Ca2ZrSnS6 [P21/c] (+0.8% biaxial strain in the (001) plane) was studied in PBEsol, where its calculated smallest direct gap equals 0.625 eV.
Within SG4, LiAgAlInS4 [I-4, no. 82] (sheared by +2.25% between the [001] and [100] axes) is found to have a calculated smallest direct gap of 1.891 eV.
PtS2 [R-3m] was studied in HSE06+D3, where its calculated smallest direct gap equals 2.294 eV.
SrCdYTaO6 [F-43m, no. 216] was studied in PBEsol, where its calculated smallest direct gap equals 2.350 eV.
Ga5Al3P8 [R3m] was studied in r2SCAN, where its calculated smallest direct gap equals 2.140 eV.
Within SCAN+rVV10, SnGeSi8 [Imm2, no. 44] (under uniaxial strain of +2% in the [001] direction) is found to have a calculated smallest direct gap of 0.503 eV.
Within HSE06+D3(BJ), Ag2TeCl6 [R-3] (+1% biaxial strain in the (11-20) plane, other dimensions held) is found to have a calculated smallest direct gap of 3.582 eV.
4H-germanium carbide [P63mc, no. 186] (under uniaxial strain of -3% in the [0001] direction) was studied in GFN1-xTB (tight binding), where its calculated smallest direct gap equals 3.227 eV.
rubidium tribromoplumbate (RbPbBr3) [R-3c, no. 167] was studied in HSE06, where its calculated smallest direct gap equals 2.848 eV.
BaSrCl4 [P4/mmm, no. 123] was studied in PBE0, where its calculated smallest direct gap equals 7.167 eV.
Within CAM-B3LYP, Cd2Be4Se3Te3 [P3m1] (+2.4% biaxial strain in the (0001) plane) is found to have a calculated smallest direct gap of 4.103 eV.
CH4Sb2Te [P21212, no. 18] (at 0.5 GPa) was studied in HSE06+D3, where its calculated smallest direct gap equals 1.124 eV.
C6H8O4 [P1, no. 1] (at 2 GPa) was studied in DD-r2SCANH, where its calculated smallest direct gap equals 6.961 eV.
InGa2BP4 [R3m, no. 160] was studied in HSE06, where its calculated smallest direct gap equals 0.814 eV.
C4H5NO4S [P-1] (+2% biaxial strain in the (100) plane) was studied in GW (G0W0@r2SCAN), where its calculated smallest direct gap equals 6.660 eV.
Within LDA, K2AuCuTe2 [C2/m, no. 12] is found to have a calculated smallest direct gap of 1.064 eV.
Mg2ZnBN3 [P63/mmc] was studied in HSE06, where its calculated smallest direct gap equals 2.091 eV.
C14H8Se2 [Pbca, no. 61] (at 4 GPa) was studied in rVV10, where its calculated smallest direct gap equals 1.988 eV.
Within HSE06, Cu2CrSe4 [I-42m, no. 121] is found to have a calculated smallest direct gap of 1.048 eV.
Ga4NP2As [Cm] (+3% uniaxial strain along [001]) was studied in HSE06, where its calculated smallest direct gap equals 0.228 eV.
Within GW (G0W0@r2SCAN), C10H12N2 [Cc, no. 9] (at 0.5 GPa) is found to have a calculated smallest direct gap of 5.009 eV.
Mg2Nb2O7 [C2/m, no. 12] was studied in LDA, where its calculated smallest direct gap equals 3.583 eV.
Within r2SCAN, Li2TaBiO6 [R3, no. 146] is found to have a calculated smallest direct gap of 2.219 eV.
Within optB88-vdW, hafnium(II) chloride (HfCl2) [Fmm2, no. 42] is found to have a calculated smallest direct gap of 1.619 eV.
C18H4I4N4S4 [P-1] was studied in HSE06, where its calculated smallest direct gap equals 2.228 eV.
Within RS-DDH, ScWN3 [Pmc21, no. 26] is found to have a calculated smallest direct gap of 2.443 eV and a median energy of optical excitations of 5.428 eV.
SiS [C2/m] was studied in MN15, where its calculated smallest direct gap equals 2.401 eV.
C2H9N4O4P [Cc, no. 9] (at 3 GPa) was studied in LDA, where its calculated smallest direct gap equals 4.847 eV.
Within HSE06, RhSnS [P21/c, no. 14] is found to have a calculated smallest direct gap of 0.911 eV and a median energy of optical excitations of 2.846 eV.
Within r2SCAN, Pb4Sn3S6Se [Cm, no. 8] (under uniaxial strain of +1% in the [010] direction) is found to have a calculated smallest direct gap of 0.375 eV.
Within evGW0@r2SCAN, Li3BiO4 [I-43m, no. 217] (with the lattice vectors of Li3NbO4) is found to have a calculated smallest direct gap of 4.178 eV.
CdAl4SbAs3Se [Pm] (+1.5% biaxial strain in the (100) plane) was studied in PBE0-1/3, where its calculated smallest direct gap equals 2.722 eV.